Calculated properties

Within DFT-PBEsol, TiNb$_{2}$HfN$_{2}$ (No. 6) is found to have a resistivity ρ at 300 K of 42.6 μΩ cm.
Within DFT-PBEsol, Al$_{4}$AgTi$_{5}$ (No. 123) is found to have a resistivity ρ at 300 K of 24.9 μΩ cm.
NbTiHf$_{2}$Ge$_{2}$ (No. 115) was studied in DFT-r2SCAN, where its resistivity ρ at 300 K equals 29.4 μΩ cm.
MoRu7 (Cmm2) was studied in DFT-r2SCAN, where its resistivity ρ at 300 K equals 15.2 μΩ cm.
Al$_{2}$Pd$_{3}$ (No. 139) was studied in DFT-PBEsol, where its resistivity ρ at 300 K equals 7.1 μΩ cm.
Hf2GaN (R3m) (at 5 GPa) was studied in DFT-PBEsol, where its resistivity ρ at 300 K equals 20.3 μΩ cm.
Within DFT-PBEsol, Sc$_{2}$TeSe (No. 187) ([0001] axis strained uniaxially by +4.5%) is found to have a resistivity ρ at 300 K of 47.7 μΩ cm.
Within DFT-PBEsol, Te (No. 221) (at 1.5 gigapascals) (remark: doubtful) is found to have a resistivity ρ at 300 K of 11.5 μΩ cm.
Within DFT-r2SCAN, HfAu2In (Fm-3m) is found to have a resistivity ρ at 300 K of 19.8 μΩ cm.
Within DFT-PBEsol, AlZnNi (No. 131) is found to have a resistivity ρ at 300 K of 6.5 μΩ cm.
La$_{3}$Te$_{2}$S (No. 164) was studied in DFT-PBEsol, where its resistivity ρ at 300 K equals 34.5 μΩ cm.
Within DFT-PBEsol, W$_{3}$TaCN$_{3}$ (No. 25) is found to have a resistivity ρ at 300 K of 23.9 μΩ cm.
Within DFT-r2SCAN, NiCuSb (No. 129) is found to have a resistivity ρ at 300 K of 14.8 μΩ cm.
AlInZr$_{4}$ (No. 187) was studied in DFT-r2SCAN, where its resistivity ρ at 300 K equals 79.9 μΩ cm.
Within DFT-PBEsol, Pt$_{2}$Te$_{2}$SeS (No. 6) (remark: doubtful: it relaxed to a cell whose proportions differ from the given one's by over 8%) is found to have a resistivity ρ at 300 K of 29.4 μΩ cm.
Within DFT-PBEsol, AlPd$_{2}$Ca (No. 59) is found to have a resistivity ρ at 300 K of 9.7 μΩ cm.